DFT results

monoclinic cesium potassium zinc iodide CsKZnI4 (space group P21/m) was studied in r2SCAN+rVV10, where its Cs 5p orbital occupancy per atom equals 6.0, its centre of gravity of the occupied Cs 5p states with respect to the top of the valence band equals -7.47 eV, its K 3p orbital occupancy per atom equals 6.0, its centre of gravity of the occupied K 3p states with respect to the top of the valence band equals -12.86 eV, its Zn 3d orbital occupancy per atom equals 10 and its centre of gravity of the occupied Zn 3d states with respect to the top of the valence band equals -6.02 eV.
Within r2SCAN+U, monoclinic rubidium iron plutonium oxide Rb2FePu3O12 (space group C2/m) is found to have an average atomic basin volume of rubidium from Bader analysis of 31.0 Å3, an average atomic basin volume of iron from Bader analysis of 7.4 Å3, an average atomic basin volume of plutonium from Bader analysis of 13.9 Å3 and an average atomic basin volume of oxygen from Bader analysis of 16.2 Å3.
Within r2SCAN, cubic intermetallic TiMoCr4 (space group F-43m) is found to have a wavelength of the dip in R(λ) of 420 nm and a dip reflectance of 58 %.
rhombohedral erbium cobalt hydride ErCoH6 (space group R-3m) was studied in r2SCAN, where its shortest Co–H distance equals 1.50 Å and its shortest Er–H distance equals 2.34 Å.
tetragonal intermetallic Sc2MgPt4Al (space group P4/mmm) was studied in r2SCAN, where its ⟨q_Bader⟩(Sc) equals 1.67 e, its ⟨q_Bader⟩(Mg) equals 1.61 e, its ⟨q_Bader⟩(Pt) equals -1.69 e and its ⟨q_Bader⟩(Al) equals 1.81 e.
monoclinic intermetallic SrAlSn3 (space group C2/m) was studied in r2SCAN, where its electronic DOS at the Fermi energy equals 0.37 per eV per atom.
Within r2SCAN, RbKAs2O6 (space group C2/c) is found to have an EFG Vzz (Rb) of -2.83 ×10²¹ V/m², an asymmetry parameter of the electric field gradient at Rb of 0.46, a magnitude of CQ(Rb) of 9.13 MHz, a highest pure quadrupole resonance frequency of rubidium of 4.72 MHz, an EFG Vzz (K) of 0.74 ×10²¹ V/m² and an asymmetry parameter of the electric field gradient at K of 0.15.
tetragonal PdRb5O2I (space group P4/mmm) was studied in r2SCAN+SOC, where its SOC-induced valence-band spin splitting equals 0.00 meV, its linear-in-k valence-band spin-splitting parameter equals 0.00 eV Å, its spin splitting ΔCB equals 0.00 meV and its conduction band spin splitting parameter αc equals 0.00 eV Å.
Within r2SCAN, tetragonal calcium scandium arsenide CaScAs (space group I4/mmm) is found to have a magnetisation μ0M of 0.12 T and a spin polarization P at the Fermi energy of 48 %.
monoclinic lanthanum tantalate was studied in HSE06, where its calculated energy gap equals 5.06 eV.
monoclinic intermetallic Ti10Nb4Ga (space group C2/m) was studied in r2SCAN, where its magnetic moment equals 0.00 μB per atom.
Within r2SCAN+rVV10, trigonal intermetallic Ba2PdBi6 (space group P-3m1) is found to have a CIE 1976 lightness of 84, a CIELAB a* (+ red, − green) of 0.00, a b* coordinate in CIELAB colour space of 6 and a chroma C* of 6.